{"compound": "RbC8", "space_group": "P6/mmm", "system": "uniaxial [0001] strain of +2%", "method": "PBE", "volume [Å³/atom]": 13.9}